Ca/Ta co-substituted wurtzite GaN with cation-site fractions of 4.17% Ca and 2.08% Ta, no applied stress, one quasirandom Ga45Ca2TaN48 supercell, single-domain homogeneous reversal by way of the h-BN-type structure by r²SCAN+rVV10 → volume per cation site (at the transition state) 22.60 Å³, c/a ratio (at the transition state) 1.403, calculated band gap (at the transition state) 1.79 eV
antipolar Pbca-Hf0.5Zr0.5O2 with 12.5% of the host cations replaced by gadolinium and 12.5% by niobium, zero pressure, one Hf12Zr12Gd4Nb4O64 SQS by r²SCAN+rVV10 → volume per cation site 33.78 Å³
polar orthorhombic (space group No. 29) ZrO2 co-substituted with Gd (6.25% of cation sites) and Si (3.12% of cation sites) plus compensating O-site vacancies (1.56% of O sites), zero pressure, one Zr29Gd2SiO63 SQS by r²SCAN+rVV10 → volume per cation site 34.24 Å³, mean polar displacement of the anions from their fluorite sites 0.241 Å
wurtzite AlN with Li on 2.08% of the cation sites and Ti on 4.17% of the cation sites, stress-free, one quasi-random Al45Ti2LiN48 cell by r²SCAN+rVV10 → volume per cation site 20.91 Å³, c/a ratio 1.595, mean internal parameter u 0.3829
tetragonal (P42/nmc) HfO2 with La on 6.25% of the cation sites and Nb on 6.25% of the cation sites, stress-free, one quasi-random Hf28La2Nb2O64 cell by r²SCAN+rVV10 (remark: the tetragonal cell is distorted, and is tetragonal only on average) → volume per cation site 33.78 Å³
Mg-substituted polar orthorhombic Hf0.5Zr0.5O2 with Mg on 3.12% of cation sites and 1.56% of the O sites vacant to compensate it, (111) film, +3% epitaxial strain, one Zr16Hf15MgO63 SQS supercell by r²SCAN+rVV10 → volume per cation site 34.62 Å³, mean polar displacement of the anions from their fluorite sites 0.230 Å, mean in-plane stress (positive if tensile) 8.8 GPa
Pb-substituted polar orthorhombic HfO2 with Pb on 6.25% of cation sites and 3.12% of the O sites vacant to compensate it, zero pressure, one Hf30Pb2O62 SQS by r²SCAN+rVV10 → volume per cation site 33.46 Å³, mean polar displacement of the anions from their fluorite sites 0.283 Å
wurtzite-type Al0.83Sc0.17N with yttrium substituted on 12.5% of the cation sites, no applied stress, one quasirandom Al34Sc8Y6N48 supercell, single-domain homogeneous reversal by way of the h-BN-type structure by r²SCAN+rVV10 → volume per cation site (at the transition state) 22.45 Å³, c/a ratio (at the transition state) 1.272, calculated band gap (at the transition state) 2.13 eV
wz-Al0.75Sc0.25N with Ge and compensating vacancies on 6.25% and 2.08% of the cation lattice sites, respectively, zero external stress, single Al32Sc12Ge3N48 SQS cell, lowest-lying free (unconstrained) switching path found, 48-f.u. cell by r²SCAN+rVV10 → volume per cation site (at the transition state) 22.56 Å³, c/a ratio (at the transition state) 1.507, calculated band gap (at the transition state) 3.04 eV
tetragonal (P42/nmc) ZrO2 with Ge on 3.12% of the cation sites and Ti on 3.12% of the cation sites, stress-free, one quasi-random Zr30GeTiO64 cell by r²SCAN+rVV10 → volume per cation site 33.47 Å³
In-doped layered hexagonal Al0.83Sc0.17N (2.08% of cation sites, layers held flat), zero pressure, one Al39Sc8InN48 SQS by r²SCAN+rVV10 → volume per cation site 20.80 Å³, c/a ratio 1.257
polar orthorhombic (Pca21) HfO2, (001) film, ε_biax = 0%, homogeneous ferroelectric switching with a tetragonal intermediate structure by r²SCAN+rVV10 → volume per cation site (at the transition state) 33.17 Å³, calculated band gap (at the transition state) 5.30 eV
rs-AlN with 16.7 cation% Cr, zero pressure, one Al40Cr8N48 SQS by r²SCAN+rVV10 (remark: an electronic state is unsure) → volume per cation site 16.72 Å³, net spin moment of the cell (from a start with parallel spins) 24 μB
Al-substituted polar orthorhombic Hf0.5Zr0.5O2 with Al on 6.25% of cation sites and 1.56% of the O sites vacant to compensate it, zero external stress, one special quasi-random Hf15Zr15Al2O63 cell, domain-wall-free switching with interchange of the spacer and polar layers by r²SCAN+rVV10 → volume per cation site (at the transition state) 33.32 Å³, calculated band gap (at the transition state) 4.15 eV
w-AlN:La with La at 16.7% of cation sites, located in every other (0001) cation plane, zero stress, Al40La8N48 supercell, lowest-energy unconstrained polarization switching path found for 48 formula units by r²SCAN+rVV10 → volume per cation site (at the transition state) 24.09 Å³, c/a ratio (at the transition state) 1.617, calculated band gap (at the transition state) 2.19 eV
wurtzite-type Al0.67Sc0.33N with yttrium substituted on 8.33% of the cation sites, (0001) film, -1% biaxial strain, Al28Sc16Y4N48 SQS cell, homogeneous polarization switching via the h-BN-like structure by r²SCAN+rVV10 → volume per cation site (at the transition state) 21.70 Å³, c/a ratio (at the transition state) 1.403, calculated band gap (at the transition state) 1.49 eV